{"compound": "orthorhombic ordered K1.5Na0.5S", "space_group": "Ibam", "method": "HSEsol", "calculated direct band gap [eV]": 2.98, "mass per unit volume [g cm⁻³]": 1.73}
{"compound": "trigonal TlC6F", "space_group": "P3m1", "method": "DFT-HSE06", "calculated direct band gap [eV]": 0.21}
{"compound": "orthorhombic PtSnTe", "space_group": "Pca2_1", "method": "DFT-HSE06", "calculated direct band gap [eV]": 0.38}
{"compound": "rhombohedral Co3SnO6", "space_group": "R3", "method": "r2SCAN+U", "calculated direct band gap [eV]": 1.12}
{"compound": "tetragonal ThHfO4", "space_group": "I4_1/a", "method": "DFT-HSE06", "calculated direct band gap [eV]": 6.65, "mass per unit volume [g cm⁻³]": 9.82, "energy above the lowest-energy combination of other phases [meV/atom]": 74}
{"compound": "orthorhombic MgBeO2", "space_group": "Pna2_1", "method": "DFT-HSE06", "calculated direct band gap [eV]": 6.56}
{"compound": "orthorhombic RaSrTi2O6", "space_group": "Cmc2_1", "method": "DFT-r2SCAN", "calculated direct band gap [eV]": 2.56}
{"compound": "orthorhombic Ca3Mn2N2F4", "space_group": "Pmmn", "method": "DFT-r2SCAN", "calculated direct band gap [eV]": 1.37}
{"compound": "orthorhombic Na4Fe3O8", "space_group": "P2_12_12_1", "method": "r2SCAN+U", "calculated direct band gap [eV]": 0.83}
{"compound": "monoclinic CsRb2InF6", "space_group": "C2/c", "method": "DFT-r2SCAN", "calculated direct band gap [eV]": 6.10}
{"compound": "orthorhombic Li4MgSe3", "space_group": "Imm2", "method": "DFT-HSE06", "calculated direct band gap [eV]": 4.07, "mass per unit volume [g cm⁻³]": 2.93, "energy above the lowest-energy combination of other phases [meV/atom]": 20}
{"compound": "CaTiN2", "space_group": "P2/c", "method": "DFT-HSE06", "calculated direct band gap [eV]": 2.04}